Computed values

dissociative electron ionisation of an isolated WOS molecule giving neutral WO, S⁺ and 2 outgoing electrons was studied in CCSD(T)//ωB97X-D3(BJ) (remark: not checked against measurements; some of this molecule's thresholds have a large triples correction; a ground state's spin is unsure), where its 0 K thermochemical limit for the reaction equals 14.94 eV.